Computed values

Task: estimate the PBEsol result for BaLiPt [P4/nmm] (remark: without LO-TO splitting).
Answer: ω_max(Γ) 362 cm^-1